Crystal	Space group	Theory	Result
forsterite (magnesium orthosilicate)	#62	r²SCAN	gravimetric heat capacity (T = 300 K) 0.846 J/g·K
MnGeO4	#65	r2SCAN+U	O a-axis RMS displacement at 298 K 0.068 Å; rms vibrational amplitude of O in the b direction at 298 K 0.066 Å; root-mean-square displacement of oxygen along the c axis at 298 K 0.055 Å